First-principles data

crystal & symmetry & system & method & remark & energy of formation [eV per atom] \\
\hline
Li3Ag3I5Br & P3m1, no. 156 & - & GGA-PBEsol & - & -0.85 \\
PdAuCu2Sn2 & Cmmm, no. 65 & - & GGA-PBEsol & doubtful: it includes the strain energy of another functional's geometry & -0.19 \\
SnSi11 & P3m1, no. 156 & - & r2SCAN+SOC & - & 0.06 \\
ScLuY2O6 & I-42m, no. 121 & - & r2SCAN meta-GGA & - & -3.21 \\
ordered In0.4Ga0.6Sb0.4As0.6 & Imm2, no. 44 & - & vdW-DF-cx & doubtful: it includes the strain energy of another functional's geometry & -0.16 \\
BiP6 & C2/m, no. 12 & - & MACE-MPA-0 (machine-learned potential) & - & 0.16 \\
VWSe2Te2 & P3m1, no. 156 & - & PBE+D3(BJ) & - & -0.40 \\
Ta3IrSi4 & Pm, no. 6 & - & MACE-MPA-0 (machine-learned potential) & doubtful: it relaxed to a cell whose proportions differ from the given one's by over 8% & -0.37 \\
Nb2AuCuSi4 & P-4m2, no. 115 & - & GGA-PBE & doubtful: it includes the strain energy of another functional's geometry & -0.36 \\
TaTi2Ni2Si3 & Pm, no. 6 & - & vdW-DF & - & -0.28 \\
Ge2BiAsTe5 & P3m1, no. 156 & P3m1-ordered, unlike-pair fraction 10% & GGA-PBE & doubtful: it includes the strain energy of another functional's geometry & -0.07 \\
Ag2PbSnS5 & P3m1, no. 156 & - & DFT-LDA & - & -0.27 \\
ZrTiCN & P4/mmm & - & MACE-MPA-0 (machine-learned potential) & - & -1.31 \\
InB3N4 & Pmm2 & - & SevenNet-0 (machine-learned potential) & doubtful: it includes the strain energy of another functional's geometry & -0.20 \\
ordered In0.5Al0.5N & P-6m2, no. 187 & - & DFT-LDA & - & -0.62 \\
Pt2Cu3Al3 & P-6m2, no. 187 & - & DFT-LDA & doubtful: it includes the strain energy of another functional's geometry & -0.44 \\
RuNi3Cu2Al4 & P3m1, no. 156 & - & GGA-PBEsol & - & -0.29 \\
Ga2AlSb3 & P3m1, no. 156 & - & GGA-PBEsol & - & -0.11 \\
Zr3Mo3C2N4 & P3m1 & - & DFT-LDA & - & -0.92 \\
In2CN & R-3m, no. 166 & - & GGA-PBEsol & - & 0.81 \\
MnNiF4 & Cmmm, no. 65 & - & r2SCAN meta-GGA & doubtful: it includes the strain energy of another functional's geometry & -2.57 \\
Ta2Nb2VC5 & Imm2, no. 44 & - & PET-OMat-S (machine-learned potential) & - & -0.54 \\
CuBaH3 & Pm-3m, no. 221 & - & GGA-PBEsol & - & -0.35 \\
Ta4CN & P312 & - & PET-OMat-S (machine-learned potential) & - & -0.80 \\
titanium orthosilicate & Cmmm, no. 65 & - & revPBE & - & -2.61 \\
CsKAgLaCl6 & F-43m, no. 216 & - & r2SCAN meta-GGA & - & -2.10 \\
TiTaMo2 & P4/mmm, no. 123 & - & GGA-PBEsol & doubtful: it includes the strain energy of another functional's geometry & -0.10 \\
ordered In0.75Al0.25P & Amm2, no. 38 & - & PET-MAD-S 1.6 (machine-learned potential) & - & -0.45 \\
Cu2NiAl & Fm-3m, no. 225 & - & optB88-vdW & - & -0.22 \\
Lu2Co2In & P4/mbm, no. 127 & - & GGA-PBE & - & -0.32 \\
SrHgF3 & R3c, no. 161 & - & r2SCAN meta-GGA & - & -2.76 \\
TiGeCSi & P3m1, no. 156 & - & rev-vdW-DF2 & doubtful: it includes the strain energy of another functional's geometry & -0.01 \\